Within rev-vdW-DF2, IrO(hfac)* → IrO* + hfac* on the Ir(211) surface (hfac: hexafluoroacetylacetonate) (remark: the saddle is mainly another motion than the bond's breaking) is found to have a Ir-O distance in the transition state (breaking bond) of 2.60 Å, a magnitude of the transition state's imaginary frequency (rigid slab) of 165 cm-1, a net Bader charge on the adsorbate in the transition state of -0.84 e and a zero-point correction to the forward barrier of 0.00 eV.